compound; space group; method; thermal expansion at 300 K (a) [ppm/K]; thermal expansion at 300 K (b) [ppm/K]; thermal expansion at 300 K (c) [ppm/K]
tetragonal FeLaGe3; I4mm; DFT (r2SCAN); 16.0; 16.0; 9.6
SnMoO2; P2/c; r2SCAN+U+rVV10; 5.8; 0.4; 13.0
orthorhombic RuB2; Pmmn; DFT (r2SCAN); 7.7; 4.2; 2.9
Mn7Pd9; I4/mmm; DFT (r2SCAN); 16.7; 16.7; 5.0